{"formula": "Cs6BiSbS6", "sg": "R3m", "xc": "DFT (PBEsol)", "mean electron effective mass [electron masses]": 0.69}
{"formula": "FrKLuAgCl6", "sg": "F-43m", "xc": "DFT (PBEsol)", "mean electron effective mass [electron masses]": 0.33}
{"formula": "Mg8S5Se2Te", "sg": "P3m1", "xc": "WC", "mean electron effective mass [electron masses]": 0.23}
{"formula": "tetragonal platinous sulfide", "case": "-0.75% equibiaxial strain in (001)", "xc": "DFT (PBEsol)", "mean electron effective mass [electron masses]": 1.12}